DFT (LDA) run on ordered W0.5Mo0.5Si2(110) slab [No. 123], 4.5 Å thick finished: surface formation energy = 2.5 J/m2
PET-OMat-S+D3(BJ) (machine-learned potential) run on In3AlGaAs5 [Cm], (010) surface, 6.3 Å film finished: surface formation energy = 0.7 J/m2
DFT-PBE run on orthorhombic tridymite (SiO2) [C2221], (110) surface, 13.1 Å film (remark: doubtful: it includes the strain energy of another functional's geometry) finished: surface formation energy = 1.8 J/m2; vs measured: SiO2 (amorphous): mean surface energy 0.259 J/m² (296 K, surface enthalpy, dried precipitated silica gel, heat of solution calorimetry)
DFT-PBE run on BiSb(11-20) slab [No. 160], 6.7 Å thick (remark: doubtful: it includes the strain energy of another functional's geometry) finished: surface formation energy = 0.4 J/m2
PET-MAD-S 1.6 (machine-learned potential) run on cubic AlP(110) slab, 9.7 Å thick finished: surface formation energy = 1.0 J/m2
DFT (r2SCAN) run on ordered ZnS0.6Se0.2Te0.2(010) slab [No. 44], 3.9 Å thick finished: surface formation energy = 0.4 J/m2
DFT-PBEsol run on CoNiAl2(110) slab [No. 123], 8.2 Å thick (remark: doubtful: it includes the strain energy of another functional's geometry) finished: surface formation energy = 2.2 J/m2
MACE-MPA-0 (machine-learned potential) run on GeSc2Se2Te2(100) slab [No. 44], 5.6 Å thick finished: surface formation energy = 0.1 J/m2